| Compound | System | Method | Remark | Result |
|---|---|---|---|---|
| gaseous BMe3(NMe3) | name: trimethyl(trimethylamine)boron | G0W0@ωB97X-D3(BJ)//ωB97X-D3(BJ) | not checked against measurements | binding energy of occupied level 11 (counted from the highest, with levels of like energy grouped) 20.9 eV; binding energy of occupied level 12 (counted from the highest, with levels of like energy grouped) 20.9 eV; binding energy of occupied level 13 (counted from the highest, with levels of like energy grouped) 22.2 eV; binding energy of occupied level 14 (counted from the highest, with levels of like energy grouped) 23.7 eV; binding energy of occupied level 15 (counted from the highest, with levels of like energy grouped) 29.8 eV |
| gaseous pyridine | - | G0W0@ωB97X-D3(BJ)//ωB97X-D3(BJ) | not checked against measurements | binding energy of occupied level 11 (counted from the highest, with levels of like energy grouped) 20.6 eV; binding energy of occupied level 12 (counted from the highest, with levels of like energy grouped) 24.3 eV; binding energy of occupied level 13 (counted from the highest, with levels of like energy grouped) 25.3 eV; binding energy of occupied level 14 (counted from the highest, with levels of like energy grouped) 29.0 eV |